Calculated properties

[LAK on r2SCAN geometries] amorphous In-Zn-O with In:Zn = 1:1, O atom (bonded to 3 In and 1 Zn; 3.52 Å from the defect) at interstitial H (charge +1; as a hydroxyl; nearest metals Zn at 2.4 Å, In at 2.5 Å, Zn at 2.6 Å, In at 2.7 Å and Zn at 2.7 Å) (remark: such values missed their lab check; a learned potential made the glass; includes a lasting rearrangement of the glass): ¹⁷O NMR quadrupolar coupling parameter C_Q = -1.61 MHz
[HSE06 on r2SCAN geometries] amorphous In-Ga-Zn-O (In:Ga:Zn = 1:3:6), O atom (bonded to 1 In, 1 Ga and 1 Zn; 3.39 Å from the defect) at interstitial H (charge -1; as H on metal; nearest metals Ga at 1.7 Å, Zn at 1.8 Å, Ga at 2.2 Å, Ga at 2.6 Å and In at 3.5 Å) (remark: such values missed their lab check; a learned potential made the glass; usually not the lowest form at this charge): ¹⁷O NMR quadrupolar coupling parameter C_Q = 4.68 MHz